Simulation summary

Formula & Space group & Case & Functional & Result \\
\hline
intermetallic YbPb(110) surface & #123 & 12.5 Å film & DFT (PBEsol) & work function 3.39 eV \\
intermetallic CaCu$_{2}$Al & #166 & - & DFT (PBEsol) & bulk modulus 61 GPa \\